[r2SCAN+rVV10 shifted to the HSE06 gap] Sb2Se3 (P21/c): refractive index at long wavelengths = 3.33, electronic permittivity = 11.1, refractive index at 589 nm = 4.14, birefringence at long wavelengths = 0.384, birefringence at 589 nm = 0.609, onset of direct absorption at 1 per μm = 1.80 eV; vs measured: Sb2Se3 (Sb2S3 type, Pnma): electronic permittivity 13.7 (single crystal, in the basal plane, 300 K, infrared reflectivity); Sb2Se3 (amorphous): refractive index 3.285 (at 1550 nm, ellipsometry)